DFT results

PET-MAD-S 1.6 (machine-learned potential) gives Al5P3BiSb (space group R3m) (shear strain of +3.6% between the [1-100] and [0001] directions) (remark: without LO-TO splitting) a top optical phonon of 448 cm⁻¹.